crystal, symmetry, theory, "S (DMFT, 600 K) [uV/K]"
MnPtAl, P63/mmc, "r2SCAN+DMFT at 600 K with a fixed double counting, paramagnetic, with an assumed rate for phonons", 18